| Crystal | Symmetry | Method | Remark | Total magnetic moment per atom [μB/atom] |
|---|---|---|---|---|
| CuMn2F6 | Cc | r2SCAN+U | the magnetic order is undecided | 0.00 |
| sodium ferrate(V) | P21 | PBE | - | 0.38 |
| manganese(II) iodide | Fd-3m | r2SCAN+U | the magnetic order is undecided | 1.67 |
| chlorine difluoride | P1 | r2SCAN+rVV10 | - | 0.00 |
| CeCdF6 | Pmn21 | r²SCAN | - | 0.00 |
| Na2SnS3 | C2/m | PBE | - | 0.00 |
| Co3O2(BO3) | P2/m | r²SCAN | - | 0.33 |
| LuBiO2I2 | P4mm | r2SCAN+rVV10 | - | 0.00 |
| VWO4 | P21212 | r²SCAN | - | 0.00 |
| La4NiMn3O12 | R-3 | r2SCAN+rVV10 | - | 0.65 |
| K5Sc3Mo2S10 | C2/m | r²SCAN | - | 0.00 |
| Tl2MnO3 | P1 | r2SCAN+U | - | 0.00 |